Computed values

With r2SCAN+rVV10, we obtain for the reaction [C2H6N]* + MoCl5 → Cl* + [C2H6N]MoCl4 at a full inhibitor layer of (dimethylamino)trimethylsilane (bound by SiMe3(NMe2) → SiC3H9* + C2H6N*; 0.7 per nm²) on dehydrated a-SiO2 (1.4 free OH nm⁻², strained and exposed Si) (1.45 nm² cell) (remark: not checked against measurements; one patch of a glass that a learned potential made; the slab has a lower form) a transition-state energy (relative to the separated reactants) of 0.61 eV, an activation barrier (from the adsorbed state) of 1.50 eV, a reaction energy (from the separated reactants to the adsorbed products) of -0.88 eV and a reaction energy (from the separated reactants to the separated products) of -0.29 eV.
Calculations on the reaction O-H* + MoCl5 → O-MoCl4* + HCl at a full inhibitor layer of butanoic acid (bound by nPrCOOH + OH* → C4H7O2* + H2O; 4.5 per nm²) on amorphous Al2O3 with 7.2 OH per 100 Å² of surface (1.11 nm² cell) with HSE06-D3(BJ)//r2SCAN+rVV10 (remark: not checked against measurements; from a constrained structure, not a true saddle; one patch of a glass that a learned potential made; the slab has a lower form) yield a transition-state energy (relative to the separated reactants) of 3.07 eV, an activation barrier (from the adsorbed state) of 3.65 eV and a shift of the transition-state energy by the inhibitor (inhibited less uninhibited surface, each at its best site) of 4.51 eV.